DFT results

ZrGeSi2O8 (P3m1)
functional: DFT-PBEsol
volume: 21.0 Å³ per atom